Computed values

compound & system & functional & remark & result \\
\hline
bare (111)-oriented silver surface & ordered monolayer of the alkyne C20H38 (R-C≡CH → RCC* + ½ H2, R = octadecyl) & r2SCAN+rVV10 on rev-vdW-DF2 geometries & not checked against measurements; a small difference, which magnifies errors & grafting energy per additional molecule between grafting densities of 3.97 and 4.63 nm⁻² (negative = favourable) -1.9 eV; grafting energy per additional molecule between grafting densities of 4.63 and 5.56 nm⁻² (negative = favourable) -1.6 eV \\
bare anatase TiO2(101) & ordered monolayer of the phosphonic acid C7H9O3P (R-PO(OH)2 → RPO3H* + H*, R = benzyl, H* on a surface anion) & optB88-vdW on rev-vdW-DF2 geometries & not checked against measurements; a small difference, which magnifies errors; at one density or more, protons moved, so the layer isn't quite the equation's product & grafting energy per additional molecule between grafting densities of 2.58 and 3.45 nm⁻² (negative = favourable) -2.4 eV; grafting energy per additional molecule between grafting densities of 3.45 and 5.17 nm⁻² (negative = favourable) -1.3 eV \\